First-principles data

We ran HSE06 on H(i)^{×} in BaUSi2O8 (space group No. 63) (calculated in a cell of 24 atoms) and found that its computed maximum gap around the Fermi energy is 3.600 eV, its computed E_LUMO − E_HOMO is 3.600 eV and its total spin magnetic moment of the cell is 1 μ_B.
When the (10-10) face of Ti2GaC MAX phase (d_slab = 5.3 Å) is calculated with HSEsol (remark: doubtful: it includes the strain energy of another functional's geometry), the surface formation energy is 2.9 J m⁻².
We ran r2SCAN+rVV10 on Rh(Pt) in strontium platinum hydride Sr2PtH4 (space group No. 139) (1 out of 5) and found that its total spin magnetic moment of the cell is 1 μ_B.
We ran PBEsol on Ba(i)^{×} in Ba4SbS2 (space group No. 11) (supercell size: 28 atoms, reference: pure elements) and found that its defect formation enthalpy ΔHf is 1.9 eV.
When FeRh4 intermetallic (space group No. 139) is calculated with PBEsol+DMFT (remark: not the ground state), the long-time d-shell moment in the paramagnet (maximum over sites) is 2.349 μ_B and the largest unscreened (instantaneous) d-shell local moment is 2.716 μ_B.
When Sn(Al) in aluminum carbide Al2C (space group No. 164) (1 out of 18) is calculated with PBEsol, the density of states within about 0.4 eV of the Fermi energy is 0.148 states/eV per atom.
When FeCo2SiGe (space group No. 51) is calculated with PBEsol, the formation enthalpy is -0.3 eV/atom.
When BiAsSe (space group Pnma) is calculated with PBEsol, the formation enthalpy is -0.1 eV/atom.
When V(Ge)^{×} in Gd2Ge2O7 (space group No. 12) (calculated in a cell of 33 atoms) is calculated with SCAN+rVV10, the total spin magnetic moment of the cell is 46 μ_B and the largest atomic spin magnetic moment is 6.832 μ_B.
When the (11-20) face of Pd2Ni2AgIn5 intermetallic (space group No. 156) (d_slab = 6.6 Å) is calculated with HSE06, the WF is 4.4 eV.
We ran vdW-DF3-opt1 on LiZr3 (space group I4/mmm) and found that its density of states within about 0.4 eV of the Fermi energy is 1.078 states/eV per atom.
When the (110) face of GaSn2Bi intermetallic (space group No. 122) (d_slab = 9.1 Å) is calculated with r²SCAN, the WF is 4.2 eV.